Computed values

1. an O vacancy in a stack of monoclinic HfO2(010) between Mo(110) electrodes, 6.6 Å from the electrode's outer plane at interface 2, in the monoclinic HfO2, at a site bonded to 4 Hf, 9.4×10¹³ per cm²: LAK (remark: one site in one model; only metastable here; not checked against measurements) formation energy at the electrode's Fermi level (against O2 molecules) 6.65 eV, scavenging energy to move this site's O into the electrode (negative if favourable) (between the electrode's inner atoms) 6.04 eV, energy to move this site's O to the nearer interface (negative if favourable) 1.72 eV
2. La replacing Hf in the TiN(001)/m-HfO₂(010)/TiN(001) stack with 7.5 additional O per square nanometre, 10.8 Å from the electrode's outer plane at interface 2, in the monoclinic HfO2, at a site bonded to 7 O, 9.4×10¹³ per cm²: LAK (remark: one site in one model; not checked against measurements) formation energy at the electrode's Fermi level (against double hcp La and hcp Hf) 2.30 eV